Calculated properties

1. the reaction Al(CH3CH(CH2)CH3)3I* → Al(CH3CH(CH2)CH3)3* + I* on Al-terminated D023-ZrAl3(110): rev-vdW-DF2 (remark: a reactant or product has no intact minimum) TS Al···I distance (bond cleavage) 3.94 Å, ν_imag of the transition state (magnitude, slab frozen) 24 cm^-1, q_ads(TS), net Bader charge -0.85 e, ΔE_ZPE‡ for the forward reaction 0.01 eV
2. AlH(CH₃)₂I* → AlH(CH₃)₂* + I* step on the (101) face of Al/Cu-terminated θ-CuAl₂: rev-vdW-DF2 (remark: the barrier may be far too high, as the path may not begin at the reactant's lowest pose) TS Al···I distance (bond cleavage) 3.37 Å, ν_imag of the transition state (magnitude, slab frozen) 66 cm^-1, q_ads(TS), net Bader charge -0.66 e, ΔE_ZPE‡ for the forward reaction 0.01 eV